First-principles data

| crystal | symmetry | functional | compression modulus [GPa] |
|---|---|---|---|
| KLa4InTe4 | P2/m, no. 10 | r2SCAN+rVV10 | 40 |